With r²SCAN+rVV10 on rescaled rev-vdW-DF2 geometries, we obtain for W in place of one Mo atom 4.6 Å below the Si-terminated hexagonal MoSi2(10-11) surface (remark: the same calculation in rev-vdW-DF2 missed its lab check on pure metals) a W_Mo defect formation energy with chemical potentials from solid W and solid Mo of 0.52 eV.